Computed values

V2Ti3CN4 (#160)
functional: DFT-r2SCAN
electronic DOS in a window of about ±0.2 eV centered on the Fermi energy: 0.476 states/eV per atom

GeSi7C8 (P3m1)
functional: PET-OMat-S (machine-learned potential)
formation energy: -0.17 eV/atom

VCa3O4 (#221)
functional: DFT-PBEsol
compression modulus: 130 GPa

Ta2AlLuO8 (#3)
functional: SevenNet-l3i5 (machine-learned potential)
Voigt–Reuss–Hill shear modulus: 66.51 GPa
Hill-averaged Young's modulus: 178.0 GPa
Voigt-Reuss-Hill Poisson ratio ν_VRH: 0.338
longitudinal sound velocity vl (polycrystalline): 5.728 km s⁻¹
transverse sound velocity vt of the polycrystalline aggregate: 2.832 km s⁻¹
elastic Debye temperature θD: 418.8 K

ScInN2 (P4/mmm)
functional: GW (G₀W₀@PBE)
theoretical minimum vertical band gap: 1.179 eV

In5AsSb4 (#123)
functional: DFT-PBE
cell volume per atom: 27.4 Å3/atom

Ta2ScAlO8 (#3), +1% uniaxial strain along [001]
functional: SevenNet-l3i5 (machine-learned potential)
cell volume per atom: 11.2 Å3/atom

LaLuO3 (C2/m), -0.75% uniaxial strain along [010]
functional: MACE-MPA-0 (machine-learned potential)
energy relative to the unstrained structure: 0.239 meV per atom
uniaxial stress (tension positive): -0.679 GPa

Hf2Zr3O10 (#12)
functional: DFT (LDA)
remark: doubtful
directionally averaged hole effective mass (harmonic mean): 0.711 m₀

Sn3NiAu2 (#167)
functional: SevenNet-0 (machine-learned potential)
lowest zone-center optical phonon frequency (negative if imaginary): 26.42 cm-1

Hf3SnO8 (Amm2)
functional: DFT (LDA)
mass per unit volume: 10.10 g/cc
average nearest-neighbor distance: 2.032 Å
unit-cell parameter a: 3.515 Å
b lattice parameter: 7.104 Å
c-axis length: 10.30 Å
average Sn-site bond length (4 nearest neighbors): 2.042 Å

In2SbBi (#99), +2.25% uniaxial strain along [100]
functional: DFT (LDA)
theoretical band-gap energy: 0.00 eV

ScYB2S6 (#148)
functional: DFT-PBEsol
average electron effective mass: 0.88 m₀

Al2Ga2InP5 (#44), -3.6% biaxial strain in the (010) plane, other dimensions held
functional: DFT (LDA)
remark: doubtful
energy relative to the unstrained structure: 37.61 meV per atom

CdSnO3 (C2/m), +2.4% uniaxial strain along [010], other dimensions held
functional: DFT-r2SCAN
average electron effective mass: 0.21 m₀

Zn2CdMgSe4 (#156), on the lattice of MgCdZn2S4
functional: HSE06@PBE
theoretical band-gap energy: 2.20 eV